RPBE run on Br at the Σ5 (210)[001] symmetric tilt grain boundary in bcc Mo, one solute atom per 0.89 nm² (remark: the same calculation in r2SCAN missed its lab check) finished: segregation energy from a substitutional site in bulk Mo (negative if bound) (most stable site) = -1.80 eV